We ran DFT-HSE06 on Oᵢ-Si_{Ga} in monoclinic IGZO (P2/m, monoclinic) (Ga and Zn ordered in rows, charge 0, spin 1/2, about C1 symmetry, nucleus: In with 6 O at 2.14 to 2.26 Å, 3.59 Å from the atom with the most spin) (remark: this charge is never the stable one; the isotropic part lacks core polarization) and found that its isotropic ¹¹⁵In hyperfine coupling a is 2.26 MHz and its axial ¹¹⁵In hyperfine coupling b (A∥ = a + 2b) is 0.37 MHz.
When Y_{In} in bixbyite indium oxide (Ia-3, cubic) (charge +1, spin 1/2, on the In site with 6 O at a mean 2.19 Å, about C2 symmetry, nucleus: In with 6 O at 2.15 to 2.18 Å, 2.15 Å from the atom with the most spin) is calculated with DD-PBE0 on HSE06 geometries (remark: the isotropic part lacks core polarization), the isotropic ¹¹⁵In hyperfine coupling a is -244 MHz and the axial ¹¹⁵In hyperfine coupling b (A∥ = a + 2b) is -7.35 MHz.